beta-hafnium molybdate, F-on-O substitution, site 8f at 0.09 0.11 0.58 by HSE06 (remark: further charges may be stable) => transition level above valence band (+1/0) 3.34 eV, transition level below conduction band (+1/0) 1.04 eV
HgGa4Sb4Te (space group #160), H interstitial by r2SCAN+rVV10 with HSE06 band edges => transition level above valence band (+1/-1) 0.28 eV, transition level below conduction band (+1/-1) 0.29 eV
LaZn3As3 (space group #62), interstitial As by r2SCAN with HSE06 band edges => transition level above valence band (+1/-1) 0.32 eV, transition level below conduction band (+1/-1) 0.12 eV
β-gallium oxide (space group #12), Ca–Sn defect pair (Ca_Ga–Sn_Ga) by r²SCAN => transition level above valence band (+1/0) -0.09 eV